Computed values

Formula; Space group; Case; Method; Remark; Result
orthorhombic TiSrB4; Cmmm; -; TM; -; density of states within about 0.4 eV of the Fermi energy 0.326 states/eV per atom
Tl2TaNbO2Br8; P1; -; rev-vdW-DF2; -; "D_calc 5.917 g cm⁻³; avg. NN distance r_NN 2.464 Å; unit cell dimension a 6.866 Å; lattice parameter b 7.845 Å; lattice parameter c 8.661 Å; mean nearest-neighbour distance of Nb 1.826 Å"
InAlAsSb; Pmmn; (100) surface, 12.5 Å film; DFT-PBEsol; doubtful; density of states within about 0.2 eV of the Fermi energy 0.346 states/eV per atom
monoclinic Pt5Rh7; C2/m; Au_{Pt} (next to 3 Pt and 9 Rh), Au doping level: 20%; SG4; -; density of states within about 0.4 eV of the Fermi energy 1.558 states/eV per atom